Computed values

At the HSE06 level, Cu hopping between interstitial positions in SiO2 in No. 154 (α-quartz, charge state +1) shows a migration barrier (along [0 0 1]) of 0.03 eV.

At the HSE06 level, Ni hopping between interstitial positions in BN in No. 216 (zinc-blende, charge state 0) shows a migration barrier (in all three dimensions) of 1.22 eV.

According to r2SCAN, Ag hopping between interstitial positions in InGaZnO4 in No. 10 (ordered crystalline, charge state +2, unpaired electrons: 1) (remark: In r2SCAN a form with the displaced host atom further from the guest, or the host further rearranged, lies up to 0.2 eV below the lowest compact form) has a migration barrier (along [0 1 0]) of 0.73 eV and a upper bound on the migration barrier (within the (0 0 1) plane) of 0.91 eV.

According to HSE06, F migration by the interstitial mechanism in SnO2 in P42/mnm (rutile, charge -1) has a migration barrier (along [0 0 1]) of 0.07 eV.

At the r2SCAN level, Si migration by the vacancy mechanism in GeO2 in P42/mnm (rutile, on Ge's site, paired with a vacancy of Ge, charge -4) shows a migration barrier (along [0 0 1]) of 2.72 eV, a top of the highest hop in which the guest moves of 1.82 eV and a upper bound on the migration barrier (in all three dimensions) of 2.84 eV.

At the RPA+ on HSE06's orbitals level, Ar hopping between interstitial positions in TiO2 (anatase, charge state 0) (remark: this method missed its lab check) shows a migration barrier (in all three dimensions) of 0.60 eV.

According to RPA+ on HSE06's orbitals, Au migration by the interstitial mechanism in Al2O3 (corundum, charge +1) (remark: this method missed its lab check) has a migration barrier (in all three dimensions) of 1.42 eV.

According to r2SCAN on a learned potential's paths, V_O migration in ordered Hf0.25Zr0.75O2 in No. 1 (ion charge: -2, path: the easiest) has a migration barrier of 0.59 eV.

According to HSE06, Ga migration by the interstitial mechanism in SiC in P63mc (4H, charge +3) has a migration barrier (within the (0 0 1) plane) of 1.65 eV.

According to HSE06, P hopping between interstitial positions in MgO (charge state +3) has a migration barrier (in all three dimensions) of 1.85 eV.

At the HSE06 on a learned potential's paths level, Vac_Ba migration in Ba2V3O9 in No. 4 (ion charge: 2, path: the easiest) shows a migration barrier of 1.18 eV.

At the HSE06 level, Sn migration by the interstitial mechanism in C in Fd-3m (diamond-cubic, charge +2) (remark: r2SCAN's barrier changed by -0.55 eV from the smaller supercell to the larger, so it may not be converged in the cell's size; In r2SCAN a form with the displaced host atom further from the guest, or the host further rearranged, lies up to 0.5 eV below the lowest compact form) shows a migration barrier (in all three dimensions) of 4.29 eV.

According to RPA+ on r2SCAN's orbitals, Al hopping between interstitial positions in BAs (zinc-blende, charge state +1) (remark: In r2SCAN a form with the displaced host atom further from the guest, or the host further rearranged, lies up to 0.7 eV below the lowest compact form; this method missed its lab check) has a migration barrier (in all three dimensions) of 0.93 eV.

According to r2SCAN, Ru hopping between interstitial positions in ZnTe (charge state 0, unpaired electrons: 2) (remark: The search reached its limit of time before it had tried every likely hop, so a lower path is likelier than usual; this method missed its lab check) has a migration barrier (in all three dimensions) of 0.79 eV.

At the r2SCAN level, Ni-vacancy-assisted migration of Ni-site Ga in Ni shows a migration barrier (in all three dimensions) of 1.32 eV, a top of the highest hop in which the guest moves of 0.72 eV, an activation energy of diffusion of 2.69 eV, a vacancy formation energy of 1.52 eV and a solute-vacancy binding energy (positive if they attract) of 0.15 eV.

At the HSE06 level, As hopping between interstitial positions in CdTe (charge state -1) (remark: this method missed its lab check) shows a migration barrier (in all three dimensions) of 0.59 eV.